Computed values

atomic N adsorbed on Si-terminated CoSi2(111) precovered with 9.9 N per nm², in-plane cell area 1.12 nm² | rev-vdW-DF2 (remark: the surface itself rearranges; the layer rearranges into a higher form than its reference, and a lower one may exist; may include a further rebuilding of the surface) | shortest interfacial N–Si bond, adsorbate N to surface Si: 1.70 Å | shortest interfacial N–Co bond, adsorbate N to surface Co: 2.10 Å
N(CH3)2 adsorbed on a silicon-terminated Mo3Si(110) slab precovered with 14.8 nitrogen atoms per nm², in-plane cell area 1.35 nm² | rev-vdW-DF2 (remark: the surface itself rearranges; the layer rearranges into a lower form than its reference; the layer has a lower arrangement that the search missed; may include a further rebuilding of the surface) | shortest interfacial N–Si bond, adsorbate N to surface Si: 1.69 Å | d(C–H) in the adsorbate: 1.10 Å | d(C–N) in the adsorbate: 1.46 Å